Computed values

formula; symmetry; system; theory; elastic constant C33 [GPa]; elastic constant C44 [GPa]; Poisson's ratio (Voigt–Reuss–Hill average); longitudinal sound velocity vl (polycrystalline) [km s⁻¹]; polycrystalline transverse sound velocity [km s⁻¹]; Debye temperature ΘD from the average sound velocity [K]
trigonal Rb2Sn2AsBi; #156; on the lattice of Rb2Sn2SbBi; r²SCAN; 28.07; 11.56; 0.224; 2.608; 1.556; 149.7